Calculated properties

ωB97M-V/C-PCM//B3LYP-D4 predicts that the reaction of TiF3-NH2 (a model cluster for the oxidized titanium nitride surface) with H2O2 in water that breaks the Ti–N bond without O–O cleavage (3 further explicit waters, etchant at 1 mol/L, a path on which the metal first binds the new group) (remark: this method missed its lab check; includes the metal's uptake of water; the metal may hold too few waters) has a complexation free energy at 25 °C (reactant complex minus separated reactants) of -109.1 kJ/mol, a relative free energy ΔG of IM1 at 25 °C (bond still intact, new ligand other than water at the metal centre, separated reactants taken as zero) of -100.0 kJ/mol, a ΔG(separated reactants → TS2) at 25 °C with 3 H transfers in TS2 of -72.9 kJ/mol, a Gibbs free energy change at 25 °C from the separated reactants to the second intermediate, with the bond intact and a new non-water ligand on the metal center of -120.1 kJ/mol, a free energy of the third transition state (Ti-N bond breaking with hydrogen transfer) with respect to the isolated reactants at 25 °C of -80.4 kJ/mol and a ΔG of the product complex vs. separated reactants (25 °C) of -142.7 kJ/mol.

ωB97M-V/C-PCM//B3LYP-D4 predicts that the silicon nitride wet-etch step in which aqueous H3O⁺ breaks the Si-N bond of the model cluster SiF3-NHSiH3 by acid hydrolysis (1 further explicit water, etchant at 1 mol/L, associative path) (remark: this method missed its lab check; with so few waters the separated reactants lie too high, so the etchant seems too reactive) has a complexation free energy at 25 °C (reactant complex minus separated reactants) of 39.6 kJ/mol, a first transition-state free energy referenced to the reactants at infinite separation (silicon–oxygen bond formation, 25 °C) of 40.3 kJ/mol, a G(first intermediate, adduct) − G(separated reactants) at 25 °C of -0.3 kJ/mol, a free energy of the hydrogen-transfer transition state TS2 with respect to the isolated reactants at 25 °C of 29.6 kJ/mol, a ΔG(IM2) relative to isolated reactants (adduct, T = 25 °C) of 20.1 kJ/mol and a Gibbs free energy of the third transition state (Si–N cleavage with 2 H transfers) relative to the separated reactants at 25 °C of 43.4 kJ/mol.

PBE0-D3(BJ)/SMD//B3LYP-D4 predicts that the breaking of the silicon–germanium bond of SiH(GeH3)(OH)-GeH3, a cluster mimicking SiGe, by the F⁻ anion with the NH4⁺ cation in water (3 further explicit waters, etchant at 1 mol/L, its parts already together, associative path) (remark: this method missed its lab check) has a complexation free energy at 25 °C (reactant complex minus separated reactants) of 13.0 kJ/mol, a G(first intermediate, adduct) − G(separated reactants) at 25 °C of 36.7 kJ/mol, a ΔG_TS2 relative to the free reactants (Si-Ge breaking, T = 25 °C) of 51.5 kJ/mol, a ΔG(IM2) relative to isolated reactants (bond cleaved, new group on central atom, T = 25 °C) of 36.4 kJ/mol, a relative Gibbs energy of the third transition state (hydrogen transfer, 25 °C, separated reactants = 0) of 34.1 kJ/mol and a ΔG of the product complex vs. separated reactants (25 °C) of -43.4 kJ/mol.

LC-ωPBE-D3(BJ)/SMD//B3LYP-D4 gives H3O⁺-mediated hydrolysis of the Ge–O bond of Ge(OH)3-OH in water (3 further explicit waters, etchant at 1 mol/L, associative path) (remark: this method missed its lab check; probably too high, as the hydronium must stay beside the bond) a complexation free energy at 25 °C (reactant complex minus separated reactants) of 31.2 kJ/mol, a ΔG_TS1 referenced to the separate reactants (Ge–O bond making and H transfer, T = 25 °C) of 50.8 kJ/mol, a ΔG(separated reactants → intermediate adduct) at 25 °C of 49.5 kJ/mol, a G(TS2) − G(separated reactants) for Ge–O bond breaking with H transfer at 25 °C of 50.9 kJ/mol and a ΔG of the product complex vs. separated reactants (25 °C) of 29.2 kJ/mol.

r2SCAN-D4/SMD//B3LYP-D4 gives the aqueous oxidation of the Si-H bond of SiH(GeH3)2-H (a cluster model of SiGe) by ClO⁻ (3 further explicit waters, etchant at 1 mol/L, multistep oxidation) (remark: this method missed its lab check) a complexation free energy at 25 °C (reactant complex minus separated reactants) of 32.2 kJ/mol, a first transition-state free energy referenced to the reactants at infinite separation (silicon–oxygen bond formation, 25 °C) of 45.3 kJ/mol, a ΔG(separated reactants → intermediate adduct) at 25 °C of 32.7 kJ/mol, a G(TS2) − G(separated reactants), H–O forming, Si–H breaking, O–Cl breaking, 25 °C of 46.0 kJ/mol and a ΔG of the product complex vs. separated reactants (25 °C) of -364.3 kJ/mol.

ωB97M-V/C-PCM//B3LYP-D4 predicts that Si-O bond breaking by HF + H3O⁺ (aqueous, SiO_xN_y cluster model Si(OH)3-OSi(NH2)3) (3 further explicit waters, etchant at 1 mol/L, its parts already together, associative path) (remark: this method missed its lab check) has a complexation free energy at 25 °C (reactant complex minus separated reactants) of -43.9 kJ/mol, a first transition-state free energy referenced to the reactants at infinite separation (silicon–fluorine bond formation, 25 °C) of -10.7 kJ/mol, a ΔG(separated reactants → intermediate adduct) at 25 °C of -53.6 kJ/mol, a G(TS2) − G(separated reactants) for Si–O bond breaking with H transfer at 25 °C of -22.4 kJ/mol and a ΔG of the product complex vs. separated reactants (25 °C) of -59.3 kJ/mol.

DLPNO-CCSD(T)/CBS//B3LYP-D4 plus ωB97M-V/SMD solvation gives the breaking of the Si-N bond by HF2⁻(aq) in SiN_x modeled as the cluster Si(NH2)3-NH2 (1 further explicit water, etchant at 1 mol/L, associative path) (remark: this method missed its lab check; with so few waters the separated reactants lie too high, so the etchant seems too reactive) a complexation free energy at 25 °C (reactant complex minus separated reactants) of 25.8 kJ/mol, a first transition-state free energy referenced to the reactants at infinite separation (silicon–fluorine bond formation, 25 °C) of 63.4 kJ/mol, a ΔG(separated reactants → intermediate adduct) at 25 °C of -6.4 kJ/mol, a ΔG_TS2 relative to the free reactants (Si-N breaking, T = 25 °C) of 19.2 kJ/mol and a ΔG of the product complex vs. separated reactants (25 °C) of -43.0 kJ/mol.

ωB97M-V/C-PCM//B3LYP-D4 gives the breaking of the Si-O bond of Si(OH)3-OH with HF as the aqueous etchant (4 further explicit waters, etchant at 1 mol/L, associative path) (remark: this method missed its lab check) a complexation free energy at 25 °C (reactant complex minus separated reactants) of 19.7 kJ/mol, a first transition-state free energy referenced to the reactants at infinite separation (silicon–fluorine bond formation, 25 °C) of 68.0 kJ/mol, a G(first intermediate, adduct) − G(separated reactants) at 25 °C of 37.8 kJ/mol, a ΔG(IM2) relative to isolated reactants (adduct, T = 25 °C) of 17.6 kJ/mol, a Gibbs energy ΔG of the Si–O bond-breaking transition state TS3 at 25 °C referenced to infinitely separated reactants of 24.1 kJ/mol and a ΔG of the product complex vs. separated reactants (25 °C) of -6.0 kJ/mol.

ωB97M-V/SMD//B3LYP-D4 gives the aqueous cleavage of the Si-N bond of Si(OH)3-NHSiH3 (a cluster model of silicon nitride) by H3PO4 (4 further explicit waters, etchant at 1 mol/L, associative path) (remark: this method missed its lab check) a complexation free energy at 25 °C (reactant complex minus separated reactants) of 26.7 kJ/mol, a first transition-state free energy referenced to the reactants at infinite separation (silicon–oxygen bond formation, 25 °C) of 38.5 kJ/mol, a ΔG(separated reactants → intermediate adduct) at 25 °C of 9.3 kJ/mol, a ΔG_TS2 relative to the free reactants (Si-N breaking, T = 25 °C) of 25.1 kJ/mol and a ΔG of the product complex vs. separated reactants (25 °C) of -32.5 kJ/mol.

r2SCAN-D4/SMD//B3LYP-D4 gives the aqueous oxidation of the Si-As bond of SiF3-AsH2 (a cluster model of arsenic-doped silicon) by peracetic acid (3 further explicit waters, etchant at 1 mol/L, multistep oxidation) (remark: this method missed its lab check) a complexation free energy at 25 °C (reactant complex minus separated reactants) of 32.5 kJ/mol, a ΔG_TS1 referenced to the separate reactants (Si–O bond making and H transfer, T = 25 °C) of 32.2 kJ/mol, a ΔG(separated reactants → intermediate adduct) at 25 °C of 11.9 kJ/mol, a relative free energy ΔG of transition state 2 (H transfer accompanying As–O formation and rupture of Si–As and O–O) at 25 °C with the separated reactants taken as zero of 13.5 kJ/mol and a ΔG of the product complex vs. separated reactants (25 °C) of -369.6 kJ/mol.

LC-ωPBE-D3(BJ)/SMD//B3LYP-D4 predicts that the cleavage of the Si–Si bond in the Si cluster model Si(SiH3)(OH)2-SiH3 by aqueous F⁻ (2 further explicit waters, etchant at 1 mol/L, associative path) (remark: this method missed its lab check) has a complexation free energy at 25 °C (reactant complex minus separated reactants) of 4.6 kJ/mol, a first transition-state free energy referenced to the reactants at infinite separation (silicon–fluorine bond formation, 25 °C) of 37.3 kJ/mol, a G(first intermediate, adduct) − G(separated reactants) at 25 °C of 23.4 kJ/mol, a Gibbs energy change from the separated reactants to transition state 2 (Si–Si bond scission) at 25 °C of 49.8 kJ/mol, a ΔG(IM2) relative to isolated reactants (bond cleaved, new group on central atom, T = 25 °C) of 31.2 kJ/mol and a relative Gibbs energy of the third transition state (hydrogen transfer, 25 °C, separated reactants = 0) of 30.0 kJ/mol.

r2SCAN-D4/SMD//B3LYP-D4 predicts that the attack of OH⁻(aq) that breaks the Sc–O bond of Sc(OH)2(H2O)-OSi(OH)3 (a cluster representing scandium silicate) (3 further explicit waters, etchant at 1 mol/L, hydrolysis) (remark: this method missed its lab check; includes the metal's uptake of water; the metal may hold too few waters; forms with a further bridge, which can be much lower, were left out) has a complexation free energy at 25 °C (reactant complex minus separated reactants) of -71.4 kJ/mol, a Gibbs free energy of activation for Sc–O bond cleavage at 25 °C relative to the separated reactants of -34.4 kJ/mol and a ΔG of the product complex vs. separated reactants (25 °C) of -61.3 kJ/mol.

r2SCAN-D4/SMD//B3LYP-D4 predicts that the W-O hydrolysis step in acidic wet etching of WO3 (modeled by the WO2(OH)-OWO2OH cluster) with aqueous H3O⁺ (4 further explicit waters, etchant at 1 mol/L, hydrolysis) (remark: this method missed its lab check; includes the metal's uptake of water; the metal may hold too few waters; forms with a further bridge, which can be much lower, were left out) has a complexation free energy at 25 °C (reactant complex minus separated reactants) of -33.7 kJ/mol and a ΔG of the product complex vs. separated reactants (25 °C) of -4.8 kJ/mol.

ωB97M-V/C-PCM//B3LYP-D4 gives the cleavage of the Si-O bond of SiH(SiH3)2-OH, a cluster model of silicon, by H₂O in aqueous solution (3 further explicit waters, in pure water, associative path) (remark: this method missed its lab check) a complexation free energy at 25 °C (reactant complex minus separated reactants) of 15.7 kJ/mol, a G(first intermediate, adduct) − G(separated reactants) at 25 °C of 100.3 kJ/mol, a ΔG(IM2) relative to isolated reactants (adduct, T = 25 °C) of 85.1 kJ/mol, a Gibbs energy ΔG of the Si–O bond-breaking transition state TS3 at 25 °C referenced to infinitely separated reactants of 88.4 kJ/mol and a ΔG of the product complex vs. separated reactants (25 °C) of 14.8 kJ/mol.

ωB97M-V/C-PCM//B3LYP-D4 predicts that the aqueous cleavage of the Hf-O bond of Hf(OH)3-OY(OH)2(H2O) (a cluster model of doped or mixed HfO2) by H3PO4 (3 further explicit waters, etchant at 1 mol/L, a path on which the metal first binds the new group) (remark: this method missed its lab check; includes the metal's uptake of water; the metal may hold too few waters; forms with a further bridge, which can be much lower, were left out) has a complexation free energy at 25 °C (reactant complex minus separated reactants) of -165.7 kJ/mol, a first transition-state free energy referenced to the reactants at infinite separation (hafnium–oxygen bond formation, 25 °C) of -153.2 kJ/mol, a relative free energy ΔG of IM1 at 25 °C (bond still intact, new ligand other than water at the metal centre, separated reactants taken as zero) of -230.3 kJ/mol, a Gibbs free energy change at 25 °C from the separated reactants to the second intermediate, with the bond intact and a new non-water ligand on the metal center of -182.6 kJ/mol, a Gibbs energy ΔG of the Hf–O bond-breaking transition state TS3 at 25 °C referenced to infinitely separated reactants of -180.1 kJ/mol and a ΔG of the product complex vs. separated reactants (25 °C) of -172.8 kJ/mol.

LC-ωPBE-D3(BJ)/SMD//B3LYP-D4 gives the aqueous oxidation of the Ge-Ge bond of GeH3-GeH3 (a cluster model of germanium) by H2O2 with F⁻ (3 further explicit waters, etchant at 1 mol/L, its parts already together, one-step oxidation) (remark: this method missed its lab check) a complexation free energy at 25 °C (reactant complex minus separated reactants) of 18.9 kJ/mol, a Gibbs energy of the transition state relative to the separated reactants (2 Ge-O bonds form, Ge-Ge breaks, O-O breaks and H transfer, 25 °C) of 188.4 kJ/mol and a ΔG of the product complex vs. separated reactants (25 °C) of -324.2 kJ/mol.

ωB97M-V/C-PCM//B3LYP-D4 gives the wet-etch reaction in which aqueous OH⁻ breaks the Ge-Ge bond of germanium modeled as a Ge(GeH3)2F-GeH3 cluster (3 further explicit waters, etchant at 1 mol/L, associative path) (remark: this method missed its lab check) a complexation free energy at 25 °C (reactant complex minus separated reactants) of 18.0 kJ/mol, a G(first intermediate, adduct) − G(separated reactants) at 25 °C of -13.3 kJ/mol, a ΔG(IM2) relative to isolated reactants (bond cleaved, new group on central atom, T = 25 °C) of 48.6 kJ/mol, a relative Gibbs energy of the third transition state (hydrogen transfer, 25 °C, separated reactants = 0) of 72.6 kJ/mol and a ΔG of the product complex vs. separated reactants (25 °C) of 9.0 kJ/mol.

r2SCAN-D4/SMD//B3LYP-D4 gives the aqueous cleavage of the Zn-S bond of Zn(OH)(H2O)2-SH (a cluster model of ZnS) by HBr (3 further explicit waters, etchant at 1 mol/L, its parts already together, direct path with no adduct) (remark: this method missed its lab check; includes the metal's uptake of water; the metal may hold too few waters) a complexation free energy at 25 °C (reactant complex minus separated reactants) of -57.3 kJ/mol, a transition-state free energy relative to infinitely separated reactants at 25 °C (Zn–Br bond forms as Zn–S bond breaks) of -11.7 kJ/mol and a ΔG of the product complex vs. separated reactants (25 °C) of -22.0 kJ/mol.

ωB97M-V/C-PCM//B3LYP-D4 predicts that the attack of OH⁻ on SiF3-OGa(OH)2(H2O) (a cluster representing gallium silicate) that breaks the Si–O bond in water (3 further explicit waters, etchant at 1 mol/L, associative path) (remark: this method missed its lab check; includes the metal's uptake of water; the metal may hold too few waters; forms with a further bridge, which can be much lower, were left out) has a complexation free energy at 25 °C (reactant complex minus separated reactants) of -82.1 kJ/mol, a first transition-state free energy referenced to the reactants at infinite separation (silicon–oxygen bond formation, 25 °C) of -73.9 kJ/mol, a G(first intermediate, adduct) − G(separated reactants) at 25 °C of -76.0 kJ/mol, a free energy of the hydrogen-transfer transition state TS2 with respect to the isolated reactants at 25 °C of -71.5 kJ/mol, a ΔG(IM2) relative to isolated reactants (adduct, T = 25 °C) of -83.8 kJ/mol and a relative Gibbs energy of the third transition state (hydrogen transfer, 25 °C, separated reactants = 0) of -81.7 kJ/mol.

ωB97M-V/SMD//B3LYP-D4 predicts that the aqueous cleavage of the Ge-O bond of Ge(OH)3-OSiH3 (a cluster model of SiGe's oxide) by oxalic acid (3 further explicit waters, etchant at 1 mol/L, associative path) (remark: this method missed its lab check) has a complexation free energy at 25 °C (reactant complex minus separated reactants) of 28.5 kJ/mol, a first transition-state free energy referenced to the reactants at infinite separation (germanium–oxygen bond formation, 25 °C) of 45.6 kJ/mol, a G(first intermediate, adduct) − G(separated reactants) at 25 °C of 41.2 kJ/mol, a free energy of the hydrogen-transfer transition state TS2 with respect to the isolated reactants at 25 °C of 41.7 kJ/mol, a ΔG(IM2) relative to isolated reactants (adduct, T = 25 °C) of 15.1 kJ/mol and a G_rel of TS3 (forming Ge···O bond, 3 H transfers, zero at separated reactants, 25 °C) of 50.3 kJ/mol.

r2SCAN-D4/SMD//B3LYP-D4 gives the oxidation of the Zn–Te bond in the ZnTe cluster model Zn(OH)(H2O)2-TeH by H2O2 in aqueous solution (3 further explicit waters, etchant at 1 mol/L, multistep oxidation) (remark: this method missed its lab check; includes the metal's uptake of water; the metal may hold too few waters) a complexation free energy at 25 °C (reactant complex minus separated reactants) of -15.3 kJ/mol, a ΔG_TS1 referenced to the separate reactants (Zn–O bond making and H transfer, T = 25 °C) of 18.5 kJ/mol, a Gibbs energy with respect to the infinitely separated reactants of the intermediate with the bond intact and a new group other than water coordinated to the metal at 25 °C of -13.0 kJ/mol, a relative free energy ΔG of transition state 2 (H transfer accompanying Te–O formation and rupture of Zn–Te and O–O) at 25 °C with the separated reactants taken as zero of 30.9 kJ/mol and a ΔG of the product complex vs. separated reactants (25 °C) of -207.1 kJ/mol.

ωB97M-V/SMD//B3LYP-D4 gives the In-O hydrolysis step in acidic wet etching of In2O3 (modeled by the InCl2(H2O)-OIn(OH)2(H2O) cluster) with aqueous H3O⁺ (3 further explicit waters, etchant at 1 mol/L, hydrolysis) (remark: this method missed its lab check; includes the metal's uptake of water; the metal may hold too few waters; forms with a further bridge, which can be much lower, were left out) a complexation free energy at 25 °C (reactant complex minus separated reactants) of -82.3 kJ/mol, a Gibbs free energy of activation for In–O bond cleavage at 25 °C relative to the separated reactants of -40.0 kJ/mol and a ΔG of the product complex vs. separated reactants (25 °C) of -45.1 kJ/mol.

LC-ωPBE-D3(BJ)/SMD//B3LYP-D4 predicts that GeH2(OH)–SiH3 + H2O (aqueous Ge–Si cleavage assisted by NH3, SiGe cluster model) (3 further explicit waters, etchant at 1 mol/L, direct path with no adduct) (remark: this method missed its lab check) has a complexation free energy at 25 °C (reactant complex minus separated reactants) of 22.5 kJ/mol, a relative free energy of the first TS at 25 °C (Ge–O formation, Ge–Si rupture and H transfer, separated reactants taken as zero) of 137.3 kJ/mol, a Gibbs free energy of the intermediate (bond cleaved, new group on the central atom) relative to the separated reactants at 25 °C of 121.0 kJ/mol, a free energy of the hydrogen-transfer transition state TS2 with respect to the isolated reactants at 25 °C of 129.2 kJ/mol and a ΔG of the product complex vs. separated reactants (25 °C) of 4.4 kJ/mol.

ωB97M-V/C-PCM//B3LYP-D4 gives the reaction of the HF2⁻ anion with TaO(OH)2–OTaO(OH)2 (model compound for Ta2O5) that cleaves the Ta–O linkage in water (6 further explicit waters, etchant at 1 mol/L, a path on which the metal first binds the new group) (remark: this method missed its lab check; includes the metal's uptake of water; the metal may hold too few waters; forms with a further bridge, which can be much lower, were left out) a complexation free energy at 25 °C (reactant complex minus separated reactants) of -168.5 kJ/mol, a first transition-state free energy referenced to the reactants at infinite separation (tantalum–fluorine bond formation, 25 °C) of -119.0 kJ/mol, a relative free energy ΔG of IM1 at 25 °C (bond still intact, new ligand other than water at the metal centre, separated reactants taken as zero) of -191.2 kJ/mol, a ΔG(TS2) vs. separated reactants (Ta–F formation, 2 H transfers, 25 °C) of -144.8 kJ/mol, a Gibbs free energy change at 25 °C from the separated reactants to the second intermediate, with the bond intact and a new non-water ligand on the metal center of -236.9 kJ/mol and a relative Gibbs energy of the third transition state (hydrogen transfer, 25 °C, separated reactants = 0) of -178.2 kJ/mol.

PBE0-D3(BJ)/SMD//B3LYP-D4 predicts that the wet chemical oxidation of the Si-Si bond of SiH(SiH3)(OH)-SiH3 (Si cluster model) with aqueous H2SO5 (3 further explicit waters, etchant at 1 mol/L, its parts already together, multistep oxidation) (remark: this method missed its lab check) has a complexation free energy at 25 °C (reactant complex minus separated reactants) of 12.5 kJ/mol, a ΔG_TS1 referenced to the separate reactants (Si–O bond making and H transfer, T = 25 °C) of 65.1 kJ/mol, a ΔG(separated reactants → intermediate adduct) at 25 °C of 42.7 kJ/mol, a Gibbs energy of the second transition state relative to the separated reactants (2 Si-O bonds form, Si-Si breaks, O-O breaks and H transfer, 25 °C) of 77.8 kJ/mol and a ΔG of the product complex vs. separated reactants (25 °C) of -498.3 kJ/mol.

r2SCAN-D4/SMD//B3LYP-D4 predicts that Si-N bond breaking by aqueous N(CH3)4⁺/OH⁻ etchant in the Si nitride model cluster SiH(OH)2-NHSiH3 (3 further explicit waters, etchant at 1 mol/L, its parts already together, associative path) (remark: this method missed its lab check) has a complexation free energy at 25 °C (reactant complex minus separated reactants) of -23.3 kJ/mol, a first transition-state free energy referenced to the reactants at infinite separation (silicon–oxygen bond formation, 25 °C) of 29.2 kJ/mol, a ΔG(separated reactants → intermediate adduct) at 25 °C of 2.6 kJ/mol, a Gibbs free energy of TS2 (Si–N bond cleavage with 2 H transfers) relative to the separated reactants at 25 °C of 31.4 kJ/mol and a ΔG of the product complex vs. separated reactants (25 °C) of -48.3 kJ/mol.

PBE0-D3(BJ)/SMD//B3LYP-D4 predicts that acid hydrolysis of the Si–O bond in the low-k organosilicate cluster model Si(CH3)(OH)2-OH by aqueous H3O⁺ (3 further explicit waters, etchant at 1 mol/L, associative path) (remark: this method missed its lab check; probably too high, as the hydronium must stay beside the bond) has a complexation free energy at 25 °C (reactant complex minus separated reactants) of 16.8 kJ/mol, a ΔG(separated reactants → intermediate adduct) at 25 °C of 80.5 kJ/mol and a ΔG of the product complex vs. separated reactants (25 °C) of 20.6 kJ/mol.

ωB97M-V/SMD//B3LYP-D4 gives the aqueous cleavage of the Si-O bond of Si(OH)3-OC2H5 (a cluster model of deposited SiO2) by water (3 further explicit waters, in pure water, associative path) (remark: this method missed its lab check) a complexation free energy at 25 °C (reactant complex minus separated reactants) of 9.7 kJ/mol, a first transition-state free energy referenced to the reactants at infinite separation (silicon–oxygen bond formation, 25 °C) of 60.0 kJ/mol, a G(first intermediate, adduct) − G(separated reactants) at 25 °C of 59.2 kJ/mol, a ΔG(IM2) relative to isolated reactants (adduct, T = 25 °C) of 94.0 kJ/mol, a ΔG(INT3, adduct) vs. separated reactants at 25 °C of 55.2 kJ/mol and a ΔG of the product complex vs. separated reactants (25 °C) of 10.4 kJ/mol.

PBE0-D3(BJ)/SMD//B3LYP-D4 gives the breaking of the Si-N bond by HF2⁻(aq) in SiN_x modeled as the cluster Si(OH)3-NH2 (no further explicit waters, etchant at 1 mol/L, associative path) (remark: this method missed its lab check; with so few waters the separated reactants lie too high, so the etchant seems too reactive) a complexation free energy at 25 °C (reactant complex minus separated reactants) of -3.9 kJ/mol, a first transition-state free energy referenced to the reactants at infinite separation (silicon–fluorine bond formation, 25 °C) of 42.6 kJ/mol, a G(first intermediate, adduct) − G(separated reactants) at 25 °C of 17.9 kJ/mol, a free energy of the hydrogen-transfer transition state TS2 with respect to the isolated reactants at 25 °C of 56.2 kJ/mol, a ΔG(IM2) relative to isolated reactants (adduct, T = 25 °C) of -11.4 kJ/mol and a Gibbs energy ΔG of the Si–N bond-breaking transition state TS3 at 25 °C referenced to infinitely separated reactants of -0.2 kJ/mol.

DLPNO-CCSD(T)/CBS//B3LYP-D4 plus ωB97M-V/SMD solvation predicts that aqueous-phase silicon–nitrogen bond scission by two HF in silicon nitride modeled as the Si(OH)2F-NHSiH3 cluster (3 further explicit waters, etchant at 1 mol/L, its parts already together, associative path) (remark: this method missed its lab check) has a complexation free energy at 25 °C (reactant complex minus separated reactants) of 22.7 kJ/mol, a first transition-state free energy referenced to the reactants at infinite separation (silicon–fluorine bond formation, 25 °C) of 45.6 kJ/mol, a ΔG(separated reactants → intermediate adduct) at 25 °C of -12.8 kJ/mol, a ΔG_TS2 relative to the free reactants (Si-N breaking, T = 25 °C) of -3.6 kJ/mol and a ΔG of the product complex vs. separated reactants (25 °C) of -66.2 kJ/mol.

PBE0-D3(BJ)/SMD//B3LYP-D4 predicts that the aqueous cleavage of the Si-Si bond of Si(OH)-Si at a corner of a ten-atom cage cut from silicon and capped with H, as on a (111) face (a cluster model of silicon) by water (helped by H3PO4) (3 further explicit waters, etchant at 1 mol/L, associative path) (remark: this method missed its lab check) has a complexation free energy at 25 °C (reactant complex minus separated reactants) of 1.3 kJ/mol, a ΔG_TS1 referenced to the separate reactants (Si–O bond making and H transfer, T = 25 °C) of 84.9 kJ/mol, a G(first intermediate, adduct) − G(separated reactants) at 25 °C of 84.3 kJ/mol, a ΔG(IM2) relative to isolated reactants (bond cleaved, new group on central atom, T = 25 °C) of 98.6 kJ/mol and a ΔG of the product complex vs. separated reactants (25 °C) of -33.1 kJ/mol.

r2SCAN-D4/SMD//B3LYP-D4 gives the aqueous cleavage of the Si-C bond of Si(OSiH3)(OH)2-CH3 (a cluster model of a low-k organosilicate) by NH2O⁻ (3 further explicit waters, etchant at 1 mol/L, associative path) (remark: this method missed its lab check) a complexation free energy at 25 °C (reactant complex minus separated reactants) of -25.2 kJ/mol, a first transition-state free energy referenced to the reactants at infinite separation (silicon–oxygen bond formation, 25 °C) of 22.9 kJ/mol, a ΔG(separated reactants → intermediate adduct) at 25 °C of 12.3 kJ/mol, a Gibbs energy at 25 °C of the second transition state, where the Si–C bond is cleaved and hydrogen is transferred, referenced to infinitely separated reactants of 123.6 kJ/mol and a ΔG of the product complex vs. separated reactants (25 °C) of -99.3 kJ/mol.